{"compound": "BaIrGa2 (11-20)", "space_group": "R-3m", "system": "4.3 Å slab", "method": "r2SCAN", "mean nearest-neighbour (NN) spacing [Å]": 2.653, "geometric slab thickness excluding atomic radii [Å]": 2.994, "shortest interatomic distance [Å]": 2.420}
{"compound": "InAl4P2As3 (010)", "space_group": "Cm", "system": "8.0 Å slab", "method": "LDA", "calculated direct gap Eg,dir [eV]": 1.476}
{"compound": "HfCrAl4", "space_group": "Pmma", "method": "r2SCAN+rVV10", "density of states within about 0.4 eV of the Fermi energy [states/eV per atom]": 0.426, "degree of spin polarisation around EF [%]": -28.79, "largest on-site spin moment [Bohr magnetons]": 1.846}
{"compound": "Sc4BBi2 (001)", "space_group": "I4/mmm", "system": "22.4 Å slab", "method": "HSE06", "calculated energy band gap [eV]": 0.00}